Calculated properties

Task: estimate the r2SCAN result for Pd on Si's site in alpha-Si3N4 (P31c) (on the 6c site with 4 N neighbours at a mean 1.74 Å) (remark: the spin is unsure).
Answer: number of unpaired electrons (q = +2) 0.0, number of unpaired electrons (q = +1) 1, number of unpaired electrons (q = -3) 1, number of unpaired electrons (q = -4) 0.0, Pd site-projected magnetic moment inside the PAW augmentation sphere, defect charge +1 0.36 μB and Pd site-projected magnetic moment inside the PAW augmentation sphere, defect charge -3 0.56 μB

Q: What does r2SCAN give for Ag_i in sapphire (alumina) (remark: the spin is unsure; a lower state may be missing; the guest may have taken a host atom's site)?
A: The number of unpaired electrons (q = +4) is 1, the number of unpaired electrons (q = +3) is 2, the number of unpaired electrons (q = +2) is 1, the number of unpaired electrons (q = +1) is 0.0, the Ag site-projected magnetic moment inside the PAW augmentation sphere, defect charge +4 is 0.32 μB and the Ag site-projected magnetic moment inside the PAW augmentation sphere, defect charge +3 is 0.77 μB.

Q: What does r2SCAN give for Cu_Ti in rhombohedral barium titanate (R3m) (remark: the spin is unsure)?
A: The number of unpaired electrons (q = -1) is 2, the number of unpaired electrons (q = -2) is 1, the number of unpaired electrons (q = -3) is 0.0, the Cu site-projected magnetic moment inside the PAW augmentation sphere, defect charge -1 is 0.92 μB and the Cu site-projected magnetic moment inside the PAW augmentation sphere, defect charge -2 is 0.67 μB.

Q: What does r2SCAN give for Ni_Ta in orthorhombic tantalum(V) nitride (8f position, CN = 6 (N), average neighbour distance 2.09 Å)?
A: The number of unpaired electrons (q = -1) is 0.0, the number of unpaired electrons (q = -2) is 1, the number of unpaired electrons (q = -3) is 2, the Ni site-projected magnetic moment inside the PAW augmentation sphere, defect charge -2 is 0.84 μB and the Ni site-projected magnetic moment inside the PAW augmentation sphere, defect charge -3 is 1.49 μB.

Q: What does r2SCAN give for Zn_i in rutile germanium dioxide (P42/mnm) (remark: a lower state may be missing)?
A: The number of unpaired electrons (q = +2) is 0.0 and the number of unpaired electrons (q = +1) is 1.

Q: What does r2SCAN give for Au_Si in ordered Ge0.25Si0.75 (P-4m2) (ordered alloy, Wyckoff 2g, site coordination 2 Si + 2 Ge, d_avg = 2.38 Å) (remark: the spin is unsure)?
A: The number of unpaired electrons (q = +1) is 2, the number of unpaired electrons (q = 0) is 1, the number of unpaired electrons (q = -1) is 0.0, the Au site-projected magnetic moment inside the PAW augmentation sphere, defect charge +1 is 0.23 μB and the Au site-projected magnetic moment inside the PAW augmentation sphere, defect charge 0 is 0.12 μB.

Q: What does r2SCAN give for Ti on Zr's site in ZrO2 (Pca21) (remark: the spin is unsure)?
A: The number of unpaired electrons (q = +2) is 0.0, the number of unpaired electrons (q = 0) is 0.0, the number of unpaired electrons (q = -1) is 1, the number of unpaired electrons (q = -2) is 2, the Ti site-projected magnetic moment inside the PAW augmentation sphere, defect charge -1 is 0.87 μB and the Ti site-projected magnetic moment inside the PAW augmentation sphere, defect charge -2 is 1.43 μB.

Q: What does r2SCAN give for H_N in Al7BN8 (Cm) (ordered alloy, Wyckoff position 2a, neighbors: 1 B + 3 Al, mean distance 1.83 Å)?
A: The number of unpaired electrons (q = +2) is 0.0, the number of unpaired electrons (q = 0) is 0.0, the number of unpaired electrons (q = -1) is 1, the number of unpaired electrons (q = -2) is 0.0 and the H site-projected magnetic moment inside the PAW augmentation sphere, defect charge -1 is 0.00 μB.

Q: What does r2SCAN give for Ca_Si in 3C-silicon carbide (F-43m) (remark: the spin is unsure)?
A: The number of unpaired electrons (q = +1) is 3, the number of unpaired electrons (q = 0) is 2, the number of unpaired electrons (q = -1) is 1, the number of unpaired electrons (q = -2) is 0.0, the Ca site-projected magnetic moment inside the PAW augmentation sphere, defect charge +1 is 0.23 μB and the Ca site-projected magnetic moment inside the PAW augmentation sphere, defect charge 0 is 0.15 μB.

Task: estimate the r2SCAN result for W on Y's site in YAG (Y3Al5O12) (Ia-3d) (remark: the spin is unsure).
Answer: number of unpaired electrons (q = +3) 0.0, number of unpaired electrons (q = +2) 1, number of unpaired electrons (q = +1) 2, number of unpaired electrons (q = 0) 1, number of unpaired electrons (q = -1) 0.0 and W site-projected magnetic moment inside the PAW augmentation sphere, defect charge +2 0.92 μB

Q: What does r2SCAN+rVV10 give for P_i in t-tellurium (remark: the spin is unsure; a lower state may be missing)?
A: The number of unpaired electrons (q = +3) is 0.0, the number of unpaired electrons (q = +1) is 0.0, the number of unpaired electrons (q = 0) is 1, the number of unpaired electrons (q = -1) is 0.0 and the P site-projected magnetic moment inside the PAW augmentation sphere, defect charge 0 is 0.15 μB.

Task: estimate the r2SCAN result for Ni on Ga's site in GaAl7N8 (Cm) (an ordered alloy).
Answer: number of unpaired electrons (q = +2) 1, number of unpaired electrons (q = +1) 2, number of unpaired electrons (q = 0) 3, number of unpaired electrons (q = -1) 2, number of unpaired electrons (q = -2) 1 and Ni site-projected magnetic moment inside the PAW augmentation sphere, defect charge +2 0.71 μB

Task: estimate the r2SCAN result for B on F's site in rhombohedral YOF (R-3m) (remark: the spin is unsure).
Answer: number of unpaired electrons (q = +4) 0.0, number of unpaired electrons (q = +2) 0.0, number of unpaired electrons (q = +1) 1, number of unpaired electrons (q = 0) 2, number of unpaired electrons (q = -2) 2 and number of unpaired electrons (q = -3) 1

Task: estimate the r2SCAN result for Ru_i in ferroelectric lithium niobate (remark: the spin is unsure; a lower state may be missing; the guest may have taken a host atom's site).
Answer: number of unpaired electrons (q = +5) 3, number of unpaired electrons (q = +4) 2, number of unpaired electrons (q = +3) 1, number of unpaired electrons (q = +2) 0.0, Ru site-projected magnetic moment inside the PAW augmentation sphere, defect charge +5 2.08 μB and Ru site-projected magnetic moment inside the PAW augmentation sphere, defect charge +4 1.54 μB

Task: estimate the r2SCAN result for C_Ga in CuAu-I Ga0.5Al0.5As (ordered alloy).
Answer: number of unpaired electrons (q = +1) 0.0, number of unpaired electrons (q = 0) 1, number of unpaired electrons (q = -1) 0.0 and C site-projected magnetic moment inside the PAW augmentation sphere, defect charge 0 0.14 μB

Task: estimate the r2SCAN+rVV10 result for interstitial P in 2H-WSe2 (P63/mmc) (remark: the spin is unsure; a lower state may be missing).
Answer: number of unpaired electrons (q = +1) 0.0, number of unpaired electrons (q = 0) 1, number of unpaired electrons (q = -1) 0.0 and P site-projected magnetic moment inside the PAW augmentation sphere, defect charge 0 0.00 μB

Task: estimate the r2SCAN result for Pt_i in magnesium oxide (MgO) (remark: the spin is unsure; a lower state may be missing).
Answer: number of unpaired electrons (q = +2) 0.0, number of unpaired electrons (q = +1) 1, number of unpaired electrons (q = 0) 0.0 and Pt site-projected magnetic moment inside the PAW augmentation sphere, defect charge +1 0.54 μB

Q: What does r2SCAN give for Cr_i in boron nitride (BN) (F-43m) (remark: a lower state may be missing)?
A: The number of unpaired electrons (q = +3) is 3, the number of unpaired electrons (q = +2) is 2, the number of unpaired electrons (q = +1) is 1, the number of unpaired electrons (q = 0) is 0.0, the Cr site-projected magnetic moment inside the PAW augmentation sphere, defect charge +3 is 2.09 μB and the Cr site-projected magnetic moment inside the PAW augmentation sphere, defect charge +2 is 1.42 μB.

Task: estimate the r2SCAN result for Ni_i in ordered Sc0.125Al0.875N (Cm) (ordered alloy) (remark: a lower state may be missing).
Answer: number of unpaired electrons (q = +3) 1, number of unpaired electrons (q = +2) 2, number of unpaired electrons (q = +1) 1, number of unpaired electrons (q = 0) 0.0, number of unpaired electrons (q = -1) 1 and number of unpaired electrons (q = -2) 0.0

Task: estimate the r2SCAN+rVV10 result for Si_Hf in 1T-hafnium disulfide.
Answer: number of unpaired electrons (q = +2) 0.0, number of unpaired electrons (q = 0) 0.0, number of unpaired electrons (q = -1) 1, number of unpaired electrons (q = -2) 0.0 and Si site-projected magnetic moment inside the PAW augmentation sphere, defect charge -1 0.13 μB

Q: What does r2SCAN give for Co_Al in α-aluminum fluoride?
A: The number of unpaired electrons (q = 0) is 4, the number of unpaired electrons (q = -1) is 3, the Co site-projected magnetic moment inside the PAW augmentation sphere, defect charge 0 is 3.28 μB and the Co site-projected magnetic moment inside the PAW augmentation sphere, defect charge -1 is 2.77 μB.

Task: estimate the r2SCAN+rVV10 result for N_S in wurtzite cadmium sulfide (P63mc) (remark: the spin is unsure).
Answer: number of unpaired electrons (q = +3) 2, number of unpaired electrons (q = +2) 1, number of unpaired electrons (q = +1) 0.0, number of unpaired electrons (q = 0) 1 and number of unpaired electrons (q = -1) 0.0

Task: estimate the r2SCAN result for Fe_i in zincblende Ge0.5Si0.5 (F-43m) (remark: a lower state may be missing).
Answer: number of unpaired electrons (q = +1) 3, number of unpaired electrons (q = 0) 2, Fe site-projected magnetic moment inside the PAW augmentation sphere, defect charge +1 2.56 μB and Fe site-projected magnetic moment inside the PAW augmentation sphere, defect charge 0 2.06 μB

Task: estimate the r2SCAN+rVV10 result for Y_Mo in 2H-molybdenum ditelluride (remark: the spin is unsure).
Answer: number of unpaired electrons (q = 0) 1, number of unpaired electrons (q = -1) 2, number of unpaired electrons (q = -2) 1, number of unpaired electrons (q = -3) 0.0, Y site-projected magnetic moment inside the PAW augmentation sphere, defect charge 0 0.04 μB and Y site-projected magnetic moment inside the PAW augmentation sphere, defect charge -1 0.07 μB